First-principles data

crystal	space group	system	theory	remark	result	expt.
orthorhombic Fe3AlSiGe	Pmma, no. 51	2 + 2 superlattice	r²SCAN	-	ρ 7.421 g/cm3; mean distance to the closest neighbouring atom 2.369 Å; unit-cell edge length a 3.963 Å; b 8.391 Å; unit cell dimension c 7.947 Å; average bond length from Si to its 8 closest atoms 2.386 Å	-
KRbCu2C4	P4/mmm	2 + 2 superlattice	HSE	-	ρ 2.540 g/cm3; mean distance to the closest neighbouring atom 1.886 Å; unit-cell edge length a 4.446 Å; unit cell dimension c 19.82 Å; average bond length from Rb to its 8 closest atoms 3.205 Å; average bond length from K to its 8 closest atoms 3.205 Å	-
tetragonal PdPtSi	P4/nmm, no. 129	-	r²SCAN	-	ρ 12.12 g/cm3; mean distance to the closest neighbouring atom 2.343 Å; unit-cell edge length a 3.814 Å; unit cell dimension c 6.206 Å; average bond length from Pt to its 8 closest atoms 2.579 Å	-
orthorhombic ordered TaMo1.5W1.5	Pmmm, no. 47	1 + 1 superlattice	r²SCAN	-	ρ 15.38 g/cm3; mean distance to the closest neighbouring atom 2.761 Å; unit-cell edge length a 4.509 Å; b 4.509 Å; unit cell dimension c 6.379 Å; average bond length from Mo to its 8 closest atoms 2.761 Å	-
In4SeS	R-3m	2 + 2 superlattice	r²SCAN	-	ρ 5.975 g/cm3; mean distance to the closest neighbouring atom 2.875 Å; unit-cell edge length a 4.019 Å; unit cell dimension c 67.97 Å; average bond length from S to its 6 closest atoms 2.863 Å; average bond length from Se to its 6 closest atoms 2.933 Å	-
NaNbO3	P4mm	-	HSE	-	ρ 4.414 g/cm3; mean distance to the closest neighbouring atom 2.022 Å; unit-cell edge length a 3.902 Å; unit cell dimension c 4.049 Å; average bond length from Na to its 12 closest atoms 2.812 Å	NaNbO3 (lueshite, Pbcm): density = 4.44 g/cm³
monoclinic Ir4In3Pb3	P2/m, no. 10	1 + 1 superlattice	r²SCAN	-	ρ 13.93 g/cm3; mean distance to the closest neighbouring atom 2.758 Å; unit-cell edge length a 5.555 Å; b 4.616 Å; unit cell dimension c 8.069 Å; angle β between the conventional lattice vectors a and c 90.03 deg	-
monoclinic Hf2Zr2RuRh3	Cm, no. 8	2 + 2 superlattice	r²SCAN	-	ρ 11.15 g/cm3; mean distance to the closest neighbouring atom 2.703 Å; unit-cell edge length a 19.60 Å; b 3.248 Å; unit cell dimension c 8.880 Å; angle β between the conventional lattice vectors a and c 90.00 deg	-
cubic MnVFeSi	F-43m, no. 216	1 + 1 superlattice	GGA-PBEsol	not the ground state	ρ 6.868 g/cm3; mean distance to the closest neighbouring atom 2.461 Å; unit-cell edge length a 5.683 Å; average bond length from Mn to its 8 closest atoms 2.461 Å; average bond length from Fe to its 8 closest atoms 2.461 Å	-
triclinic Co2NiPdSi4	P1, no. 1	2 + 2 superlattice	r²SCAN	-	ρ 7.125 g/cm3; mean distance to the closest neighbouring atom 2.335 Å; unit-cell edge length a 4.510 Å; b 4.516 Å; unit cell dimension c 9.050 Å; average bond length from Ni to its 13 closest atoms 2.564 Å	-
trigonal SrCaMgH6	P3m1, no. 156	1 + 1 superlattice	HSE	-	ρ 2.592 g/cm3; mean distance to the closest neighbouring atom 2.046 Å; unit-cell edge length a 5.377 Å; unit cell dimension c 4.044 Å; average bond length from Sr to its 12 closest atoms 2.590 Å; average bond length from Ca to its 12 closest atoms 2.581 Å	-
trigonal Hf6Ge2N	P-31m, no. 162	-	r²SCAN	-	ρ 11.58 g/cm3; mean distance to the closest neighbouring atom 2.397 Å; unit-cell edge length a 6.151 Å; unit cell dimension c 5.385 Å; average bond length from Hf to its 3 closest atoms 2.517 Å	-
hexagonal GdDyH6	P-6m2, no. 187	1 + 1 superlattice	GGA-PBEsol	-	ρ 7.158 g/cm3; mean distance to the closest neighbouring atom 2.067 Å; unit-cell edge length a 3.650 Å; unit cell dimension c 6.551 Å; average bond length from Gd to its 11 closest atoms 2.266 Å; average bond length from Dy to its 11 closest atoms 2.257 Å	-
V2CGe MAX phase	-	-	r²SCAN	-	ρ 6.599 g/cm3; mean distance to the closest neighbouring atom 2.177 Å; unit-cell edge length a 3.001 Å; unit cell dimension c 12.03 Å; average bond length from Ge to its 12 closest atoms 2.802 Å	density = 6.5 g/cm³, a = 3, c = 12.25 Å (MAX phase)
CuAl2-type dichromium boride	-	-	r²SCAN	-	ρ 6.883 g/cm3; mean distance to the closest neighbouring atom 2.161 Å; unit-cell edge length a 5.109 Å; unit cell dimension c 4.244 Å; average bond length from Cr to its 15 closest atoms 2.511 Å	density = 6.53 g/cm³ (CuAl2 type, theoretical (X-ray) density), a = 5.18, c = 4.31 Å (Fe2B type)
rhombohedral Cr3Mo3Ge2	R-3, no. 148	2 + 2 superlattice	r²SCAN	-	ρ 9.077 g/cm3; mean distance to the closest neighbouring atom 2.401 Å; unit-cell edge length a 6.742 Å; unit cell dimension c 16.43 Å; average bond length from Cr to its 14 closest atoms 2.750 Å; average bond length from Mo to its 14 closest atoms 2.782 Å	-
orthorhombic Li2GeTe3	Imm2, no. 44	-	HSE	-	ρ 4.304 g/cm3; mean distance to the closest neighbouring atom 2.617 Å; unit-cell edge length a 4.272 Å; b 13.16 Å; unit cell dimension c 6.442 Å; average bond length from Ge to its 4 closest atoms 2.620 Å	-
MnCoRu4Sb2	P4/mmm	2 + 2 superlattice	GGA-PBEsol	not the ground state	ρ 10.96 g/cm3; mean distance to the closest neighbouring atom 2.634 Å; unit-cell edge length a 4.289 Å; unit cell dimension c 12.55 Å; average bond length from Mn to its 8 closest atoms 2.670 Å; average bond length from Co to its 8 closest atoms 2.646 Å	-
Mn2Cu5Ni5	Pmm2	1 + 1 superlattice	r²SCAN	not the ground state	ρ 8.697 g/cm3; mean distance to the closest neighbouring atom 2.472 Å; unit-cell edge length a 2.634 Å; b 4.092 Å; unit cell dimension c 12.77 Å; average bond length from Cu to its 12 closest atoms 2.536 Å	-
cubic CsKNbVN4	F-43m, no. 216	1 + 1 superlattice	HSE	-	ρ 3.986 g/cm3; mean distance to the closest neighbouring atom 2.236 Å; unit-cell edge length a 8.526 Å; average bond length from V to its 4 closest atoms 1.782 Å; average bond length from Nb to its 4 closest atoms 1.910 Å	-
tetragonal Y6Ga2CN	P4/mmm, no. 123	2 + 2 superlattice	r²SCAN	-	ρ 5.259 g/cm3; mean distance to the closest neighbouring atom 2.586 Å; unit-cell edge length a 4.797 Å; unit cell dimension c 19.18 Å; average bond length from N to its 6 closest atoms 2.391 Å; average bond length from C to its 6 closest atoms 2.405 Å	-
monoclinic ordered Si0.5Ge0.5O2	P21, no. 4	4 + 4 superlattice	HSE	-	ρ 2.961 g/cm3; mean distance to the closest neighbouring atom 1.662 Å; unit-cell edge length a 5.094 Å; b 5.082 Å; unit cell dimension c 14.27 Å; angle β between the conventional lattice vectors a and c 90.02 deg	-
tetragonal vanadium digermanide (VGe2)	I4/mmm, no. 139	-	r²SCAN	-	ρ 7.502 g/cm3; mean distance to the closest neighbouring atom 2.638 Å; unit-cell edge length a 3.259 Å; unit cell dimension c 8.177 Å; average bond length from V to its 10 closest atoms 2.677 Å	-
orthorhombic HfRhPdAg	Pmmm, no. 47	-	r²SCAN	-	ρ 12.86 g/cm3; mean distance to the closest neighbouring atom 2.737 Å; unit-cell edge length a 3.702 Å; b 4.033 Å; unit cell dimension c 4.288 Å; average bond length from Hf to its 12 closest atoms 2.838 Å	-
rhombohedral Sc3InSe6	R3, no. 146	-	HSE	-	ρ 4.882 g/cm3; mean distance to the closest neighbouring atom 2.681 Å; unit-cell edge length a 6.803 Å; unit cell dimension c 18.42 Å; average bond length from Se to its 4 closest atoms 2.722 Å	-
monoclinic Mg2CoRhGa3	Cm, no. 8	1 + 1 superlattice	r²SCAN	-	ρ 6.275 g/cm3; mean distance to the closest neighbouring atom 2.480 Å; b 3.735 Å; angle β between the conventional lattice vectors a and c 112.4 deg; average bond length from Co to its 10 closest atoms 2.609 Å; average bond length from Rh to its 10 closest atoms 2.658 Å	-
tetragonal Be8CoIrAl2	P-4m2, no. 115	1 + 1 superlattice	HSE	-	ρ 5.789 g/cm3; mean distance to the closest neighbouring atom 2.224 Å; unit-cell edge length a 4.245 Å; unit cell dimension c 6.004 Å; average bond length from Co to its 16 closest atoms 2.504 Å; average bond length from Ir to its 16 closest atoms 2.528 Å	-
tetragonal TaNbCo8Cu2	P-4m2, no. 115	2 + 2 superlattice	r²SCAN	-	ρ 9.989 g/cm3; mean distance to the closest neighbouring atom 2.470 Å; unit-cell edge length a 4.681 Å; unit cell dimension c 13.24 Å; average bond length from Nb to its 16 closest atoms 2.778 Å; average bond length from Ta to its 16 closest atoms 2.772 Å	-
cubic Cr2Co	Fd-3m, no. 227	-	r²SCAN	-	ρ 8.043 g/cm3; mean distance to the closest neighbouring atom 2.414 Å; unit-cell edge length a 6.456 Å; average bond length from Co to its 16 closest atoms 2.706 Å	-
rhombohedral Hf2CoIrNi2Si6	R3m, no. 160	1 + 1 superlattice	r²SCAN	-	ρ 8.239 g/cm3; mean distance to the closest neighbouring atom 2.368 Å; unit-cell edge length a 3.920 Å; unit cell dimension c 40.62 Å; average bond length from Co to its 8 closest atoms 2.391 Å; average bond length from Ir to its 8 closest atoms 2.496 Å	-
AlB2-type magnesium diboride	-	-	r²SCAN	-	ρ 2.665 g/cm3; mean distance to the closest neighbouring atom 2.013 Å; unit-cell edge length a 3.071 Å; unit cell dimension c 3.505 Å; average bond length from Mg to its 12 closest atoms 2.493 Å	density = 2.63 g/cm³ (hexagonal, theoretical density from lattice), a = 3.084, c = 3.522 Å (AlB2 type)
trigonal Pd2Pt2SiGe	P3m1, no. 156	2 + 2 superlattice	r²SCAN	-	ρ 12.51 g/cm3; mean distance to the closest neighbouring atom 2.474 Å; unit-cell edge length a 4.036 Å; unit cell dimension c 13.25 Å; average bond length from Ge to its 7 closest atoms 2.510 Å; average bond length from Si to its 7 closest atoms 2.466 Å	-